First-principles data

* bare Pd(111), surface Pd atom (bonded to 9 Pd, and to Mo of the adsorbate; level with the adsorbate-free surface's top heavy atom; one of 2 alike) beside the adsorbed product of the step MoCl5 → MoCl4* + Cl*, coverage 0.95 per nm²: r2SCAN ΔSCF on r2SCAN+rVV10 geometries (remark: its lab check passed, but had no case like this; may be in another magnetic state; the product may have lower forms) Pd 3d5/2 BE (vs. E_F, one-point calibration to experiment) 334.80 eV, XPS chemical shift of Pd 3d5/2 from the substrate component -0.28 eV, Pd 3d5/2 core-level shift excluding final-state screening, relative to the same line of the substrate -0.47 eV, final-state contribution to the Pd 3d5/2 core-level shift relative to the substrate peak 0.19 eV